First-principles data

According to DFT (PBEsol), the (010) surface of Rh4NiZn in C2/m (15.7 Å film) has a WF of 4.4 eV.